crystal; space group; case; functional; result
silver copper iodide Ag₃CuI₄; I4̄2m; v_Cu[0], periodic cell with 32 atoms; HSE06; "calculated widest gap near the Fermi level 2.568 eV; calculated gap between filled and empty levels 0.000 eV"
sodium lanthanum selenide NaLaSe₂; R3̄m; v_La[0], 52-atom simulation cell, with respect to the elemental phases; PBEsol; defect formation energy 9.02 eV